{"formula": "neutral complex [WO₂(C₃H₃O₄)(OH)(H₂O)] in water", "case": "distorted octahedral, singlet, ligand bound by 2 carboxyl O, protonated at carboxyl O; ligand, in any protonation state: malonate", "xc": "B3LYP-D4/C-PCM with no outer waters", "internuclear distance between the most positively charged H and the O bonded to it [Å]": 0.979, "zero-point energy [kJ/mol]": 290.8, "CN(W)": 6}
{"formula": "amorphous GeS2", "case": "reaction Ge-S + HF → Ge-F + H-S of one molecule with one Ge-S bond, at one 2.23 Å bond picked as typical, with the attacked Ge bonded to 4 S, and the leaving S to 2 Ge at an angle of 109° to the bond", "xc": "transition-state theory on r²SCAN+rVV10", "remark": "not checked against measurements; a learned potential made the glass; no tunnelling or back reaction", "log10 of the frequency factor in s⁻¹ at 25 °C, zero-point term included": 14.3, "log10 of the first-order rate constant in s⁻¹ at 400 °C for a molecule adjacent to the bond": 6.3, "log₁₀ of the pseudo-first-order rate constant per bond in s⁻¹, in equilibrium with gas at 1 bar and 400 °C": -0.6, "log10 of the frequency factor in s⁻¹ at 400 °C, zero-point term included": 13.3, "log10 of the first-order rate constant in s⁻¹ at 900 °C for a molecule adjacent to the bond": 8.9, "log₁₀ of the pseudo-first-order rate constant per bond in s⁻¹, in equilibrium with gas at 1 bar and 900 °C": 2.2}